First-principles data

GaN, gallium monovacancy paired with germanium replacing gallium, charge -1, spin 1/2, about Cs symmetry, nucleus: Ga with 4 N at 1.95 to 1.96 Å, 2.94 Å from the atom with the most spin by hybrid DFT (HSE06) (remark: the isotropic part lacks core polarization) -> principal value of A(⁶⁹Ga) closest to zero -6.60 MHz, intermediate-magnitude principal value of the ⁶⁹Ga hyperfine tensor -7.53 MHz, gallium-69 hyperfine parameter along the principal axis of strongest coupling -7.55 MHz
beta-Ga2O3 in C2/m, no. 12, copper replacing gallium, charge 0, spin 1, on the Ga site with 6 O at a mean 2.00 Å, about Cs symmetry, nucleus: Ga with 6 O at 1.94 to 2.08 Å, 3.04 Å from the atom with the most spin, mean of 2 alike by hybrid DFT (HSE06) (remark: the isotropic part lacks core polarization) -> principal value of A(⁶⁹Ga) closest to zero -16.1 MHz, intermediate-magnitude principal value of the ⁶⁹Ga hyperfine tensor -17.0 MHz, gallium-69 hyperfine parameter along the principal axis of strongest coupling -17.7 MHz
InGaZnO4 in P2/m, no. 10, silicon replacing gallium paired with nitrogen replacing oxygen, Ga and Zn ordered in rows, charge +1, spin 1/2, on the O site with 2 Ga and 2 Zn at a mean 2.03 Å, about C1 symmetry, nucleus: Ga with 4 O at 1.86 to 2.15 Å and 1 N at 1.99 Å, 1.99 Å from the atom with the most spin by hybrid DFT (HSE06) (remark: the isotropic part lacks core polarization) -> principal value of A(⁶⁹Ga) closest to zero -98.5 MHz, intermediate-magnitude principal value of the ⁶⁹Ga hyperfine tensor -100 MHz, gallium-69 hyperfine parameter along the principal axis of strongest coupling -104 MHz